crystal	symmetry	system	functional	remark	result
clean β-Si3N4(0001) slab	-	C atom (bonded to O and 2 C, and to N of the surface; one of 2 alike) of intact adsorbed hexafluoroacetylacetone (enol), coverage 0.67 per nm²	r2SCAN ΔSCF on r2SCAN+rVV10 geometries	not checked against measurements; the surface is metastable, as it has a lower form; at best metastable, as a reacted form is lower	core-level C 1s binding-energy shift (relative to C bonded to O and 2 C in gaseous Hhfac, a mean over 2 such atoms) -0.35 eV; initial-state part of the C 1s shift (relative to C bonded to O and 2 C in gaseous Hhfac, a mean over 2 such atoms) 1.06 eV; final-state (screening) part of the C 1s shift (relative to C bonded to O and 2 C in gaseous Hhfac, a mean over 2 such atoms) -1.41 eV
bare wurtzite ZnO(10-10)	-	C atom (in C2H3O2; bonded to 3 H and C) of reacted acetic acid (split into C2H3O2 (on Zn) and H (on O)), coverage 0.75 per nm²	r2SCAN ΔSCF on r2SCAN+rVV10 geometries	not checked against measurements; other products may be lower	BE(C 1s) − BE(C 1s, C bonded to 3 H and C in AcOH gas) -1.19 eV; initial-state C 1s binding energy shift with respect to C bound to 3 H and another C in gaseous AcOH -0.05 eV; ΔBE_final-state(C 1s) vs. C bonded to 3 H and C in AcOH(g) -1.14 eV
(-111)-oriented monoclinic HfO2 after surface hydroxylation (2.3 × 10¹⁴ terminal and 2.3 × 10¹⁴ bridging OH groups/cm²)	-	C atom (in C9H24HfN3O3; bonded to 3 H and N; one of 3 alike) of the adsorbed product of the step O-Hf(NEtMe)3* + O3 → O-Hf(NEtMe)2(NMeCHMe-OOOH)* (earlier: Hf(NEtMe)4 binds at O-H and loses NEtMe as HNEtMe), coverage 0.76 per nm²	PBEsol ΔSCF on r2SCAN+rVV10 geometries	not checked against measurements; the product may have lower forms	core-level shift of C 1s, referenced to C bonded to 3 H and N in isolated Hf(NEtMe)4, mean of 4 such atoms 0.00 eV
clean (100) surface of TiN	-	C atom (bonded to 2 F, and to N and Ti of the surface) of intact adsorbed CF2, coverage 0.86 per nm²	PBEsol ΔSCF on r2SCAN+rVV10 geometries	not checked against measurements	XPS chemical shift of C 1s vs. C bonded to 2 F in CF2(g) (adsorbate-free surface work function added) -7.18 eV
bare Ir(111) surface	-	C atom (bonded to 2 C and Co, and to Ir of the surface) of intact adsorbed dicobalt hexacarbonyl tert-butylacetylene, coverage 0.63 per nm²	PBEsol ΔSCF on r2SCAN+rVV10 geometries	not checked against measurements; partly dissociated, with a bond stretched by over 18%; at best metastable, as a reacted form is lower	core-level C 1s binding-energy shift (relative to C bonded to 2 C and 2 Co in gaseous CCTBA, after adding the adsorbate-free surface's work function) -1.01 eV
dehydrated amorphous SiO2 surface exposing strained silicon atoms and bearing 1.4 free OH groups per square nanometer	-	C atom (bonded to 2 H, O and C; one of 4 alike) of intact adsorbed Si(OEt)4, coverage 0.69 per nm²	HSE06 ΔSCF on r2SCAN+rVV10 geometries	not checked against measurements; one small patch, and a learned potential made the glass; the surface is metastable, as it has a lower form; at best metastable, as a reacted form is lower	core-level C 1s binding-energy shift relative to C bonded to 2 H, O and C in gaseous Si(OEt)4 0.41 eV
clean (10-10) surface of AlN	-	C atom (bonded to O and Co, and to N of the surface) of intact adsorbed CoCp(CO)2, coverage 1.08 per nm²	PBEsol ΔSCF on r2SCAN+rVV10 geometries	not checked against measurements; less sure, as electrons probably drifted into a level that the hole pulls down	core-level C 1s binding-energy shift (relative to C bonded to O and Co in gaseous CoCp(CO)2) -0.74 eV
(100)-oriented Si0.5Ge0.5 in the 2×1 dimer reconstruction with one chemisorbed H at every dimer atom	-	C atom (in C4H9O; bonded to 2 H and 2 C; one of 2 alike) of reacted butanal (turned into C4H9O (with H from the slab, on Si)), coverage 0.82 per nm²	PBEsol ΔSCF on r2SCAN+rVV10 geometries	not checked against measurements; one random arrangement of the alloy; other products may be lower	core-level C 1s binding-energy shift (relative to C bonded to 2 H and 2 C in gaseous butanal, a mean over 2 such atoms) -1.86 eV
clean (100) surface of germanium with p(2×2) ordering of buckled dimers	-	C atom (in C4H10AlO; bonded to 3 H and Al) of the adsorbed product of the step AlMe2(OiPr) → AlMe(OiPr)* + Me*, coverage 0.78 per nm²	HSE06 ΔSCF on r2SCAN+rVV10 geometries	not checked against measurements; the product may have lower forms	C 1s binding energy shift relative to C bonded to 3 H and Al in gas-phase AlMe2(OiPr) -1.01 eV
ordered Hf0.5Zr0.5O2	Pc	nearest-neighbor C_O–Ta_Hf pair, polar orthorhombic phase, Hf and Zr in alternate (001) planes, charge -3, on the O site with 2 Hf at 2.13 to 2.25 Å and 2 Zr at 2.13 to 2.26 Å, atom: C with 1 Ta at 1.98 Å, 2 Zr at 2.14 to 2.17 Å and 1 Hf at 2.20 Å, part of the defect	PBEsol ΔSCF on r2SCAN geometries	such values missed their lab check	C 1s binding energy minus that of carbon substituting for oxygen in charge state -2 0.36 eV
amorphous Al2O3 with a surface OH density of 7.2 nm⁻²	-	C atom (in a molecule with no bond to the surface; bonded to 2 H, N and C; one of 2 alike) of intact adsorbed SiMe3(NEt2), coverage 0.90 per nm²	PBEsol ΔSCF on r2SCAN+rVV10 geometries	not checked against measurements; one small patch, and a learned potential made the glass; the surface is metastable, as it has a lower form	core-level C 1s binding-energy shift (relative to C bonded to 2 H, N and C in gaseous SiMe3(NEt2)) -0.46 eV
bare Ta(110)	-	C atom (bonded to 3 H and C; one of 2 alike) of intact adsorbed iPrOH, coverage 0.81 per nm²	RPBE ΔSCF on r2SCAN+rVV10 geometries	not checked against measurements; at best metastable, as a reacted form is lower	core-level C 1s binding-energy shift (relative to C bonded to 3 H and C in gaseous iPrOH, a mean over 2 such atoms, after adding the adsorbate-free surface's work function) -0.54 eV